ZnGa$_{4}$P$_{4}$S in R3m, rhombohedral by PET-MAD-S 1.6 (machine-learned potential) => B$_{0}$ 76 GPa
Sr$_{5}$MgO$_{6}$ in C2/m, monoclinic by rigid-ion Morse (force field) => B$_{0}$ 80 GPa